First-principles data

Q: What does r2SCAN give for the (111) facet of MgRu2Sb (space group Fm-3m)?
A: The γ_surf is 1.93 J m-2.